Simulation summary

compound & case & method & remark & result \\
\hline
Si(110):Cl & neutral Al atom on Si's site, A = 1.25 nm² per surface cell & r2SCAN+rVV10 & includes the strain of a crowded layer & average Al–host bond length in the topmost atomic layer 2.48 Å; average bond distance ⟨r⟩ to the surrounding host atoms for Al in the second atomic plane 2.43 Å; average Al–host bond length for Al in the third atomic layer 2.43 Å; mean length of the Al atom's bonds to the host (in the fourth atomic layer) 2.42 Å; mean Al-host bond distance (Al in the 6th atomic layer) 2.42 Å; mean length of the Al atom's bonds to the host (in the top atomic layer, without that site's Cl) 2.38 Å \\
clean cation-polar (A) GaAs(111)-2×2 surface & neutral Al atom on Ga's site, A = 1.66 nm² per surface cell & r2SCAN+rVV10 & - & average Al–host bond length in the topmost atomic layer 2.42 Å; average Al–host bond length for Al in the third atomic layer 2.47 Å; mean length of the Al atom's bonds to the host (in the fifth atomic layer) 2.45 Å \\
clean Si(001)-2×1, with its top layer of Sb & reaction Al (adatom) + Sb (top layer) → Al (top layer) + Sb (adatom) (incorporation of an adatom), in-plane supercell area of 2.36 nm² & r2SCAN+rVV10 & - & mean length of the Al atom's bonds to the host (as an adatom) 2.98 Å; mean length of the Al atom's bonds to the host (in the top layer) 2.46 Å \\